First-principles data

[HSE06 on r²SCAN geometries] amorphous InGaZnO4 of low density (5.24 g/cm³), O atom (bonded to 1 Ga and 2 Zn; 3.27 Å from the defect) at interstitial H (charge -1; as H on metal; nearest metals Ga at 1.5 Å, Ga at 2.8 Å, Zn at 3.0 Å, Ga at 3.1 Å and Zn at 3.7 Å) (remark: such values missed their lab check; a learned potential made the glass; usually not the lowest form at this charge): ¹⁷O quadrupole coupling constant (C_Q) = 4.91 MHz